Calculated properties

formula, space group, functional, result
CaNi4P3, "P4/mmm, tetragonal", r2SCAN meta-GGA, imaginary part of the dielectric constant due to interband transitions at 3 eV 9.7; imaginary part of the dielectric constant due to interband transitions at 5 eV 8.1
La5Ge2P2, "Cmce, orthorhombic", r2SCAN+rVV10, dip position in the reflection spectrum 570 nm; R_min at the reflectivity dip 38 %
CaZnAs, C2/m, r2SCAN meta-GGA, cell volume per atom 21.0 Å³/atom
YPt2O4, I41/a, r2SCAN meta-GGA, lightness in the CIE L*a*b* color space 43; CIE a* 18; CIE 1976 b* coordinate -4; CIELAB chroma C* 19
Ba3Pt2Sb3, "Cmcm, orthorhombic", r2SCAN+rVV10, formation energy from the elements -1.09 eV atom⁻¹
ScTiNi4Ga2, "P-6m2, hexagonal", r2SCAN meta-GGA, mean Bader atomic volume of scandium 10.5 Å^3; mean Bader atomic volume of titanium 10.1 Å^3; mean Bader atomic volume of nickel 14.8 Å^3; mean Bader atomic volume of gallium 14.6 Å^3
Rb4US5, "I4, tetragonal", HSE06 hybrid DFT, theoretical smallest direct gap 2.31 eV; theoretical band-gap energy (incl. SOC) 1.81 eV; theoretical minimum direct band gap with spin-orbit coupling 1.91 eV
Lu6CoBr10, P-1, r2SCAN+rVV10, cell volume per atom 28.5 Å³/atom